{"compound": "monoclinic RbBiCoCl₆", "space_group": "C2, #5", "method": "r²SCAN+U+rVV10", "absolute local spin moment on Co including SOC [Bohr magnetons]": 2.69, "spin contribution to the total magnetic moment with SOC [μB per formula unit]": 3.00}